According to HSE06 on r²SCAN+rVV10 geometries, perovskite SrTiO3 with 2 Sr replaced by Ba and 2 Ti by Hf in a supercell of 8 formula units (one quasirandom cell, free-standing (stress-free), SG Cc (No. 9)) (remark: not checked against measurements) has a theoretical band gap of 3.9 eV. At the HSE06 on r²SCAN+rVV10 geometries level, monoclinic P21/c Hf0.5Zr0.5O2 with 18.8% cation-site Cr doping and 4.69% of O sites vacant for charge compensation (fully relaxed Hf13Zr13Cr6O61 supercell, one special quasi-random structure) (remark: not checked against measurements) shows a theoretical band gap (counting any defect levels) of 3.6 eV. At the HSE06 on r²SCAN+rVV10 geometries level, perovskite NaNbO3 (stress-free, space group Cc) (remark: not checked against measurements) shows a theoretical band gap of 4.3 eV. At the rev-vdW-DF2 with spin-orbit coupling level, a parallel GaSe-type InS/SnSe2 heterobilayer (InS on top) in AbC/AbbA stacking (registry given bottom first, anions in caps, strained to a shared lattice constant a) (remark: not checked against measurements) shows a theoretical band gap of 0.7 eV. At the LDA level, Pb/Ta co-substituted rutile TiO2 (1 Pb and 2 Ta per 16 f.u., each replacing one Ti) (space group P1, fully optimized lattice, most stable atomic arrangement found) (remark: not checked against measurements; the rutile cell can't hold a distortion that may lower it) shows a theoretical band gap of 0.6 eV. At the LDA level, zinc blende AlN with Be on 8.33% of the cation sites and Sn on 8.33% of the cation sites (stress-free, one quasi-random Al40Be4Sn4N48 cell) (remark: the same calculation in HSE06 missed its lab check) shows a theoretical band gap (counting any defect levels) of 2.6 eV. According to HSE06 on r²SCAN+rVV10 geometries, layered hexagonal ZnO, held flat, with Y substituted on 8.33% of cation sites and 4.17% of cation sites left vacant for charge compensation (fully relaxed Zn42Y4O48 supercell, one special quasi-random structure) (remark: this method missed its lab check) has a theoretical band gap (counting any defect levels) of 2.7 eV. According to HSE06 on r²SCAN+rVV10 geometries, ZB Al0.67Sc0.33N containing 2.08% zinc and 2.08% hafnium (cation basis) (fully relaxed Al30Sc16HfZnN48 supercell, one special quasi-random structure) (remark: this method missed its lab check) has a theoretical band gap (counting any defect levels) of 3.5 eV. At the HSE06 on r²SCAN+rVV10 geometries level, (Li, Sc)-codoped w-ZnO with Li on 4.17% and Sc on 4.17% of cation sites (fully relaxed Zn44Li2Sc2O48 supercell, one special quasi-random structure) (remark: this method missed its lab check) shows a theoretical band gap (counting any defect levels) of 2.7 eV. At the HSE06 on r²SCAN+rVV10 geometries level, GaN in the NaCl (B1) structure containing 16.7% lithium and 16.7% niobium on the metal sites (fully relaxed Ga32Li8Nb8N48 supercell, one special quasi-random structure) (remark: this method missed its lab check) shows a theoretical band gap (counting any defect levels) of 2.2 eV. At the PBEsol level, TiO2 in the anatase structure with O-site substitution of 1 S per 16 f.u. (P1 crystal, free of mechanical stress) (remark: not checked against measurements; functionals give different space groups) shows a theoretical band gap of 1.6 eV. At the HSE06 on r²SCAN+rVV10 geometries level, single-layer CuInP2Se6 with the CuInP2S6 structure (under +2% biaxial strain, relaxed from a polar initial structure, polarization up) (remark: not checked against measurements) shows a theoretical band gap of 1.9 eV. According to HSE06 on r²SCAN+rVV10 geometries, tetragonal (P42/nmc) Hf0.5Zr0.5O2 with Si on 6.25% of the cation sites and uncompensated vacancies on 1.56% of the O sites (stress-free, one quasi-random Hf15Zr15Si2O63 cell) (remark: not checked against measurements; the tetragonal cell is distorted, and is tetragonal only on average) has a theoretical band gap (counting any defect levels) of 2.1 eV. According to LDA, vacancy-compensated Al-doped rocksalt Zn0.67Mg0.33O (Al on 4.17% and vacancies on 2.08% of all cation sites) (fully relaxed Zn29Mg16Al2O48 supercell, one special quasi-random structure) (remark: the same calculation in HSE06 missed its lab check) has a theoretical band gap (counting any defect levels) of 2.0 eV. According to HSE06 on r²SCAN+rVV10 geometries, layered hexagonal Zn0.67Mg0.33O, held flat, with Si substituted on 2.08% of cation sites and 2.08% of cation sites left vacant for charge compensation (fully relaxed Zn30Mg16SiO48 supercell, one special quasi-random structure) (remark: this method missed its lab check) has a theoretical band gap (counting any defect levels) of 2.9 eV. According to HSE06 on r²SCAN+rVV10 geometries, planar-constrained hexagonal h-GaN with 8.33% of the cations replaced by In (wz (0001) in-plane lattice, ε_∥ = -1%, 1 SQS, Ga44In4N48) (remark: this method missed its lab check) has a theoretical band gap (counting any defect levels) of 3.2 eV. According to r²SCAN+rVV10, antipolar orthorhombic (Pbca) ZrO2 with Al on 12.5% of the cation sites and compensating vacancies on 3.12% of the O sites, with the dopants clustered on neighbouring sites (fully relaxed Zr28Al4O62 supercell) (remark: not checked against measurements) has a theoretical band gap (counting any defect levels) of 4.1 eV. According to LDA, antipolar orthorhombic (Pbca) Hf0.75Zr0.25O2 with Ca on 6.25% of the cation sites and compensating vacancies on 3.12% of the O sites (stress-free, one quasi-random Hf23Zr7Ca2O62 cell) (remark: not checked against measurements) has a theoretical band gap (counting any defect levels) of 3.7 eV. At the r²SCAN+rVV10 level, Ruddlesden-Popper Sr5Ti4O13 with 1 Sr replaced by Ca per 2 formula units (P1 crystal, free of mechanical stress) (remark: not checked against measurements) shows a theoretical band gap of 2.2 eV. At the r²SCAN level, orthorhombic antipolar ZrO2 (space group No. 61, Pbca) containing thulium on 12.5% of its cation sites and charge-balancing oxygen vacancies on 3.12% of its O sites (fully relaxed Zr28Tm4O62 supercell, one special quasi-random structure) (remark: not checked against measurements; 4f levels left out) shows a theoretical band gap (counting any defect levels) of 4.2 eV. At the HSE06 on r²SCAN+rVV10 geometries level, Ba,W co-doped antipolar orthorhombic Pbca Hf0.5Zr0.5O2 with 3.12% Ba and 3.12% W on the cation sites (fully relaxed Hf15Zr15BaWO64 supercell, one special quasi-random structure) (remark: not checked against measurements) shows a theoretical band gap (counting any defect levels) of 3.5 eV. According to HSE06 on r²SCAN+rVV10 geometries, the polar Pca2₁ phase of ZrO2 with 3.12 cat.% Be and compensating vacancies on 1.56% of O sites ((001) thin film, -2% epitaxial strain, one Zr31BeO63 SQS supercell, lowest unconstrained path found for ferroelectric switching of 32 f.u.) has a theoretical band gap (at the transition state) of 5.5 eV. At the HSE06 on r²SCAN+rVV10 geometries level, Al0.75Sc0.25N:Zn,Si (4.17 and 4.17 cat%, respectively), layered hexagonal structure with the layers fixed flat (fully relaxed Al32Sc12Si2Zn2N48 supercell, one special quasi-random structure) (remark: this method missed its lab check) shows a theoretical band gap (counting any defect levels) of 3.2 eV. At the HSE06 on r²SCAN+rVV10 geometries level, 4H-RbNbO3 (C2221 crystal, free of mechanical stress) (remark: not checked against measurements; the 4H hexagonal cell's phonons weren't tested) shows a theoretical band gap of 4.0 eV. At the HSE06 on r²SCAN+rVV10 geometries level, wurtzite-type ZnO containing Al at 12.5% of cation sites and charge-balancing cation vacancies at 6.25% of cation sites (zero external stress, single Zn39Al6O48 SQS cell, concerted ferroelectric switching via layered hexagonal geometry) shows a theoretical band gap (at the transition state) of 2.9 eV. At the HSE06 on r²SCAN+rVV10 geometries level, monolayer α-In2Se3-type Ga2Se2Te whose planes run Se, Ga, Te, Ga, Se from the bottom (relaxed from a polar start, tetrahedral metal below and octahedral metal above) (remark: not checked against measurements; the polar form is unstable; another form is lower than the polar one) shows a theoretical band gap of 0.4 eV. At the HSE06 on r²SCAN+rVV10 geometries level, polar orthorhombic ZrO2 (space group Pca2_1) with 3.12% of the cations replaced by Zn and 3.12% by Mo (no applied stress, one quasirandom Zr30ZnMoO64 supercell, single-domain homogeneous reversal, Pbcm-mediated, O crossing from one side of the cation planes to the other) shows a theoretical band gap (at the transition state) of 3.1 eV. At the r²SCAN level, Hf0.5Zr0.5O2 in the polar orthorhombic (Pca2₁) phase with anion-site N (3.12%) and compensating vacancies on 1.56% of the O sites (epitaxially strained to the (111) plane of the polar phase at 0% biaxial strain, in its own lowest-energy orientation, single Hf16Zr16O61N2 SQS) (remark: not checked against measurements) shows a theoretical band gap (counting any defect levels) of 3.7 eV. According to HSE06 on r²SCAN+rVV10 geometries, Al,Mo co-doped antipolar orthorhombic Pbca Hf0.5Zr0.5O2 with 12.5% Al and 6.25% Mo on the cation sites (fully relaxed Hf13Zr13Al4Mo2O64 supercell, one special quasi-random structure) (remark: not checked against measurements) has a theoretical band gap (counting any defect levels) of 3.1 eV. At the LDA level, layered hexagonal (held flat) AlN with Be on 16.7% of the cation sites and Sn on 16.7% of the cation sites (stress-free, one quasi-random Al32Be8Sn8N48 cell) (remark: the same calculation in HSE06 missed its lab check) shows a theoretical band gap (counting any defect levels) of 1.0 eV. According to HSE06 on r²SCAN+rVV10 geometries, perovskite BaTiO3 with 1 La for Ba and 1 K for Ba in 8 formula units (lowest arrangement found, stress-free, space group Cm) (remark: not checked against measurements) has a theoretical band gap of 3.8 eV. According to HSE06 on r²SCAN+rVV10 geometries, wurtzite-type Zn0.67Mg0.33O containing Hf at 4.17% of cation sites and charge-balancing cation vacancies at 4.17% of cation sites (zero external stress, single Zn28Mg16Hf2O48 SQS cell, concerted ferroelectric switching via layered hexagonal geometry) has a theoretical band gap (at the transition state) of 3.5 eV.